Calculated properties

Pt5NiAs in No. 47, Ga-on-As substitution (GaAs), 1 in 4; DFT-HSE06; near-Fermi-level density of states (DOS, window half-width ≈ 0.4 eV) 0.396 states/eV per atom; net spin magnetic moment per cell 0.000 Bohr magnetons; largest on-site spin moment 1.600 Bohr magnetons
U2Ir2Sn in No. 127, (100) face, 7.6 Å film; DFT (LDA); work function φ 3.55 eV
B4PAs2Sb in R3m, neutral As vacancy (site 1 of 2), 32-atom cell; DFT-HSE06; net spin magnetic moment per cell 1 Bohr magnetons
Y4Sc3 in No. 139, (101) face, 6.8 Å film; DFT-HSE06 (remark: doubtful: it includes the strain energy of another functional's geometry); γ_surf 1.08 J m-2